Formula; System; Theory; Remark; Result
Si-Si oxidation in SiH2(OH)-Si(SiH3)(GeH3)2 (SiGe model cluster) by H2O2(aq); with 3 extra water molecules treated explicitly, 1 mol L⁻¹ etchant, oxidation via a multistep mechanism; ωB97M-V/SMD//B3LYP-D4; "this method missed its lab check; in ωB97M-V/SMD it lies below a neighboring minimum, so is no barrier from that side"; "G(TS1) − ΣG(isolated reactants) at 25 °C (Si–O bond formation and 2 H transfers) 76.0 kJ mol⁻¹; G(TS2, 2 H transfers) − G(separated reactants) at 25 °C 74.0 kJ mol⁻¹"
aqueous cleavage of the Si-O bond of Si(OH)2-O in the ring Si(OH)2O(Si(OH)2O)3 (a cluster model of SiO2) by acid hydrolysis with H3O⁺; 3 additional explicit water molecules, 1 M etchant, associative mechanism; ωB97M-V/SMD//B3LYP-D4; "this method missed its lab check; in ωB97M-V/SMD it lies below a neighboring minimum, so is no barrier from that side; probably too high, as the hydronium must stay beside the bond"; "first transition-state free energy referenced to the reactants at infinite separation (silicon–oxygen bond formation, 25 °C) 65.8 kJ mol⁻¹; ΔG of TS2 vs. separated reactants (H transfer, 25 °C) 77.9 kJ mol⁻¹"
hydrolysis of the Si-Si bond in SiH(SiH3)(OH)-SiH3 (a cluster model of silicon) in aqueous solution; +3 explicit H2O, pure H2O, associative; PBE0-D3(BJ)/SMD//B3LYP-D4; "this method missed its lab check; in ωB97M-V/SMD it lies below a neighboring minimum, so is no barrier from that side"; G(TS1) − ΣG(isolated reactants) at 25 °C (Si–O bond formation and 2 H transfers) 79.6 kJ mol⁻¹
the aqueous oxidation of the Si-Si bond of Si(OH)3-SiH3 (a cluster model of silicon) by H2O2; 4 further explicit waters, etchant at 1 mol/L, multistep oxidation; PBE0-D3(BJ)/SMD//B3LYP-D4; "this method missed its lab check; in ωB97M-V/SMD it lies below a neighboring minimum, so is no barrier from that side"; Gibbs energy of activation for TS1 measured from the separated reactants (Si-O formation and H transfer, 25 °C) 65.5 kJ mol⁻¹
HF-mediated Ge–O bond scission in the GeO2 model cluster GeF3-OGe(OH)3 in water; 3 additional explicit water molecules, 1 M etchant, associative mechanism; PBE0-D3(BJ)/SMD//B3LYP-D4; "this method missed its lab check; no saddle was found, so a constrained structure stands in for it; in ωB97M-V/SMD it lies below a neighboring minimum, so is no barrier from that side"; Gibbs energy of activation for TS1 measured from the separated reactants (Ge-F formation and H transfer, 25 °C) 14.4 kJ mol⁻¹
HOCl-induced oxidation in water of the Si–Ge linkage in a Si(GeH3)(OH)2–GeH3 cluster representing SiGe; with 3 extra water molecules treated explicitly, 1 mol L⁻¹ etchant, oxidation via a multistep mechanism; PBE0-D3(BJ)/SMD//B3LYP-D4; "this method missed its lab check; in ωB97M-V/SMD it lies below a neighboring minimum, so is no barrier from that side"; Gibbs energy of activation for TS1 measured from the separated reactants (Si-O formation and H transfer, 25 °C) 62.2 kJ mol⁻¹
reaction of aqueous NH2O⁻ with Si(OSiH3)3-H (a cluster model of the native oxide on silicon) that breaks the Si-H bond; 3 additional explicit water molecules, 1 M etchant, associative mechanism; ωB97M-V/SMD//B3LYP-D4; "this method missed its lab check; in ωB97M-V/SMD it lies below a neighboring minimum, so is no barrier from that side"; first transition-state free energy referenced to the reactants at infinite separation (silicon–oxygen bond formation, 25 °C) 30.0 kJ mol⁻¹
the aqueous cleavage of the Si-O bond of SiF3-OSi(OH)3 (a cluster model of SiO2) by OH⁻; 3 further explicit waters, etchant at 1 mol/L, associative path; LC-ωPBE-D3(BJ)/SMD//B3LYP-D4; "this method missed its lab check; the vibrations don't confirm a saddle"; Gibbs energy of activation for TS1 measured from the separated reactants (Si-O formation and H transfer, 25 °C) -13.8 kJ mol⁻¹
H2O2-induced oxidation in water of the Si–Ge linkage in a SiH2(OH)–GeH3 cluster representing SiGe; with 3 extra water molecules treated explicitly, 1 mol L⁻¹ etchant, oxidation via a multistep mechanism; r2SCAN-D4/SMD//B3LYP-D4; "this method missed its lab check; in ωB97M-V/SMD it lies below a neighboring minimum, so is no barrier from that side"; "G(TS1) − ΣG(isolated reactants) at 25 °C (Si–O bond formation and 2 H transfers) 59.4 kJ mol⁻¹; G(TS2, 2 H transfers) − G(separated reactants) at 25 °C 57.0 kJ mol⁻¹"
aqueous cleavage of the Si-O bond of Si(CH3)3-OSiH3 (a cluster model of a low-k organosilicate) by H2O2 (keeping its O-O bond); 3 additional explicit water molecules, 1 M etchant, associative mechanism; r2SCAN-D4/SMD//B3LYP-D4; "this method missed its lab check; in ωB97M-V/SMD it lies below a neighboring minimum, so is no barrier from that side"; "G(TS1) − ΣG(isolated reactants) at 25 °C (Si–O bond formation and 2 H transfers) 121.5 kJ mol⁻¹; ΔG‡ of TS2 (Si–O scission with 2 H transfers, 25 °C) measured from the separated reactants 119.0 kJ mol⁻¹"
Si–Si backbond rupture by HF2⁻ in an aqueous medium at a Si(100) site modeled as SiHF-Si on an edge of a Si10 cage with H termination; 3 additional explicit water molecules, 1 M etchant, associative mechanism; PBE0-D3(BJ)/SMD//B3LYP-D4; "this method missed its lab check; no saddle was found, so a constrained structure stands in for it"; first transition-state free energy referenced to the reactants at infinite separation (silicon–fluorine bond formation, 25 °C) 43.1 kJ mol⁻¹
HF-mediated Si–Ge bond scission in the SiGe model cluster SiH(GeH3)(SiH3)-GeH3 in water; 3 additional explicit water molecules, 1 M etchant, associative mechanism; ωB97M-V/SMD//B3LYP-D4; "this method missed its lab check; in ωB97M-V/SMD it lies below a neighboring minimum, so is no barrier from that side"; "G(TS1) − ΣG(isolated reactants) at 25 °C (Si–F bond formation and 2 H transfers) 78.6 kJ mol⁻¹; free energy of the H-transfer transition state TS3 relative to the isolated reactants at 25 °C 91.0 kJ mol⁻¹"
the aqueous cleavage of the Si-Ge bond of Si(GeH3)F2-GeH3 (a cluster model of SiGe) by OH⁻; 3 further explicit waters, etchant at 1 mol/L, associative path; r2SCAN-D4/SMD//B3LYP-D4; "this method missed its lab check; in ωB97M-V/SMD it lies below a neighboring minimum, so is no barrier from that side"; G(TS1) − ΣG(isolated reactants) at 25 °C (Si–O bond formation and 2 H transfers) 30.4 kJ mol⁻¹
the aqueous cleavage of the Si-H bond of Si(GeH3)(SiH3)2-H (a cluster model of SiGe) by water; 3 further explicit waters, in pure water, associative path; PBE0-D3(BJ)/SMD//B3LYP-D4; "this method missed its lab check; in ωB97M-V/SMD it lies below a neighboring minimum, so is no barrier from that side"; G(TS1) − ΣG(isolated reactants) at 25 °C (Si–O bond formation and 2 H transfers) 103.7 kJ mol⁻¹
the aqueous cleavage of the Si-H bond of Si(OSiH3)(SiH3)2-H (a cluster model of silicon's native oxide) by HF2⁻; 3 further explicit waters, etchant at 1 mol/L, associative path; r2SCAN-D4/SMD//B3LYP-D4; "this method missed its lab check; no saddle was found, so a constrained structure stands in for it"; first transition-state free energy referenced to the reactants at infinite separation (silicon–fluorine bond formation, 25 °C) 86.7 kJ mol⁻¹
Si-Si bond oxidation in an aqueous medium with HO2⁻ as the oxidant (silicon represented by a SiF3-Si(SiH3)3 cluster); with 3 extra water molecules treated explicitly, 1 mol L⁻¹ etchant, oxidation via a multistep mechanism; ωB97M-V/C-PCM//B3LYP-D4; "this method missed its lab check; no saddle was found, so a constrained structure stands in for it"; first transition-state free energy referenced to the reactants at infinite separation (silicon–oxygen bond formation, 25 °C) 21.4 kJ mol⁻¹
oxidation by aqueous H2O2 of the Si–Si bond in silicon modeled as a Si(OH)F2–SiH3 cluster; with 3 extra water molecules treated explicitly, 1 mol L⁻¹ etchant, oxidation via a multistep mechanism; DLPNO-CCSD(T)/CBS//B3LYP-D4 plus ωB97M-V/SMD solvation; "this method missed its lab check; in ωB97M-V/SMD it lies below a neighboring minimum, so is no barrier from that side"; Gibbs energy of activation for TS1 measured from the separated reactants (Si-O formation and H transfer, 25 °C) 57.5 kJ mol⁻¹
aqueous cleavage of the B-O bond of B(OH)2-OH by H2O2 (keeping its O-O bond); 3 additional explicit water molecules, 1 M etchant, associative mechanism; PBE0-D3(BJ)/SMD//B3LYP-D4; "this method missed its lab check; in ωB97M-V/SMD it lies below a neighboring minimum, so is no barrier from that side"; "Gibbs energy of activation for TS1 measured from the separated reactants (B-O formation and H transfer, 25 °C) 56.2 kJ mol⁻¹; ΔG of TS2 vs. separated reactants (H transfer, 25 °C) 48.7 kJ mol⁻¹"
the aqueous oxidation of the Si-H bond of Si(SiH3)(PH2)(OH)-H (a cluster model of silicon with phosphorus) by H2O2; 3 further explicit waters, etchant at 1 mol/L, multistep oxidation; ωB97M-V/SMD//B3LYP-D4; "this method missed its lab check; in ωB97M-V/SMD it lies below a neighboring minimum, so is no barrier from that side"; Gibbs energy of activation for TS1 measured from the separated reactants (Si-O formation and H transfer, 25 °C) 74.2 kJ mol⁻¹
the aqueous cleavage of the Ge-O bond of GeF3-OSiH3 (a cluster model of SiGe's oxide) by water; 3 further explicit waters, in pure water, associative path; PBE0-D3(BJ)/SMD//B3LYP-D4; "this method missed its lab check; no saddle was found, so a constrained structure stands in for it"; first transition-state free energy referenced to the reactants at infinite separation (germanium–oxygen bond formation, 25 °C) 27.0 kJ mol⁻¹
Si nitride Si-N bond cleavage by OH⁻ (SiF3-N(SiH3)2 cluster, aqueous phase); 3 additional explicit water molecules, 1 M etchant, associative mechanism; ωB97M-V/C-PCM//B3LYP-D4; "this method missed its lab check; no saddle was found, so a constrained structure stands in for it; in ωB97M-V/SMD it lies below a neighboring minimum, so is no barrier from that side"; Gibbs energy of activation for TS1 measured from the separated reactants (Si-O formation and H transfer, 25 °C) 37.7 kJ mol⁻¹
Si-Si bond oxidation in an aqueous medium with HO2⁻ as the oxidant (silicon represented by a SiF3-SiH3 cluster); with 3 extra water molecules treated explicitly, 1 mol L⁻¹ etchant, oxidation via a multistep mechanism; ωB97M-V/C-PCM//B3LYP-D4; "this method missed its lab check; no saddle was found, so a constrained structure stands in for it"; first transition-state free energy referenced to the reactants at infinite separation (silicon–oxygen bond formation, 25 °C) 32.8 kJ mol⁻¹
SiH2(OH)-SiH(SiH3)2 + CH3CO3H reaction (aqueous Si-Si oxidation, cluster model of Si); with 3 extra water molecules treated explicitly, 1 mol L⁻¹ etchant, oxidation via a multistep mechanism; r2SCAN-D4/SMD//B3LYP-D4; "this method missed its lab check; in ωB97M-V/SMD it lies below a neighboring minimum, so is no barrier from that side"; "Gibbs energy of activation for TS1 measured from the separated reactants (Si-O formation and H transfer, 25 °C) 57.0 kJ mol⁻¹; ΔG of TS2 vs. separated reactants (H transfer, 25 °C) 56.1 kJ mol⁻¹"
ring opening of SiF2O(SiH2O), a cluster model of strained SiO2, by OH⁻ in aqueous solution at the Si–O bond of SiF2-O; 3 additional explicit water molecules, 1 M etchant, associative mechanism; LC-ωPBE-D3(BJ)/SMD//B3LYP-D4; "this method missed its lab check; no saddle was found, so a constrained structure stands in for it; in ωB97M-V/SMD it lies below a neighboring minimum, so is no barrier from that side"; Gibbs energy of activation for TS1 measured from the separated reactants (Si-O formation and H transfer, 25 °C) 38.3 kJ mol⁻¹
aqueous cleavage of the Si-O bond of Si(OH)2-O in the ring Si(OH)2O(SiH2O)2 (a cluster model of strained SiO2) by acid hydrolysis with H3O⁺; 3 additional explicit water molecules, 1 M etchant, associative mechanism; ωB97M-V/C-PCM//B3LYP-D4; "this method missed its lab check; in ωB97M-V/SMD it lies below a neighboring minimum, so is no barrier from that side; probably too high, as the hydronium must stay beside the bond"; "first transition-state free energy referenced to the reactants at infinite separation (silicon–oxygen bond formation, 25 °C) 74.8 kJ mol⁻¹; ΔG of TS2 vs. separated reactants (H transfer, 25 °C) 93.8 kJ mol⁻¹; ΔG(isolated reactants → TS3) at 25 °C with Si-O bond breaking and H transfer in TS3 89.1 kJ mol⁻¹"
silicon nitride Si-N scission by OH⁻ with N(CH3)4⁺ (aqueous, cluster model SiF3-N(SiH3)2); explicit solvation by 3 extra waters, 1 molar etchant in preassociated form, associative channel; PBE0-D3(BJ)/SMD//B3LYP-D4; "this method missed its lab check; no saddle was found, so a constrained structure stands in for it"; Gibbs energy of activation for TS1 measured from the separated reactants (Si-O formation and H transfer, 25 °C) 30.9 kJ mol⁻¹
acid hydrolysis of the Si–N bond in SiH3-NHSiH3 (a cluster model of H-rich nitride or polysilazane) by H3O⁺ in aqueous solution; 3 additional explicit water molecules, 1 M etchant, associative mechanism; ωB97M-V/SMD//B3LYP-D4; "this method missed its lab check; no saddle was found, so a constrained structure stands in for it"; "first transition-state free energy referenced to the reactants at infinite separation (silicon–oxygen bond formation, 25 °C) 38.9 kJ mol⁻¹; ΔG_TS2 (Si-N breaking + H transfer, T = 25 °C, relative to the free reactants) 31.2 kJ mol⁻¹"
Ge–Si bond cleavage in GeH3-SiH3 (a cluster model of SiGe) by F⁻ in aqueous solution; 1 M etchant, +3 explicit H2O, direct reaction, no adduct formed; r2SCAN-D4/SMD//B3LYP-D4; "this method missed its lab check; no saddle was found, so a constrained structure stands in for it; in ωB97M-V/SMD it lies below a neighboring minimum, so is no barrier from that side"; "Gibbs free energy of the first transition state (Ge-F bond formation and Ge-Si bond cleavage) relative to the separated reactants at 25 °C 157.3 kJ mol⁻¹; G_rel(TS2) at 25 °C (Ge–O bond making, isolated reactants = 0) 162.3 kJ mol⁻¹"
aqueous Mo-O scission with H2O2 as the etching species (no O-O cleavage, MoO2(OH)-OMoO2OH cluster for MoO3); with 3 extra explicit water molecules and 1 M etchant, route where the new group first attaches to the metal; r2SCAN-D4/SMD//B3LYP-D4; "this method missed its lab check; no saddle was found, so a constrained structure stands in for it; includes the metal's uptake of water; the metal may hold too few waters; forms with a further bridge, which can be much lower, were left out"; first transition-state free energy referenced to the reactants at infinite separation (molybdenum–oxygen bond formation, 25 °C) 15.1 kJ mol⁻¹
the aqueous cleavage of the Si-Br bond of SiH(SiH3)2-Br (a cluster model of silicon after a halogen's etch) by water (helped by HF); 3 further explicit waters, etchant at 1 mol/L, associative path; r2SCAN-D4/SMD//B3LYP-D4; "this method missed its lab check; no saddle was found, so a constrained structure stands in for it"; first transition-state free energy referenced to the reactants at infinite separation (silicon–oxygen bond formation, 25 °C) 32.3 kJ mol⁻¹
HF attack on SiF3-H with Si–H cleavage in water; 3 additional explicit water molecules, 1 M etchant, associative mechanism; PBE0-D3(BJ)/SMD//B3LYP-D4; "this method missed its lab check; in ωB97M-V/SMD it lies below a neighboring minimum, so is no barrier from that side"; G(TS1) − ΣG(isolated reactants) at 25 °C (Si–F bond formation and 2 H transfers) 27.6 kJ mol⁻¹
Si–H bond cleavage in SiHF2-H by OH⁻ in aqueous solution; 3 additional explicit water molecules, 1 M etchant, associative mechanism; ωB97M-V/C-PCM//B3LYP-D4; "this method missed its lab check; no saddle was found, so a constrained structure stands in for it"; "Gibbs energy of activation for TS1 measured from the separated reactants (Si-O formation and H transfer, 25 °C) 34.7 kJ mol⁻¹; relative Gibbs energy of TS3 at 25 °C (Si-O bond formation and H transfer, separated reactants = 0) 7.4 kJ mol⁻¹"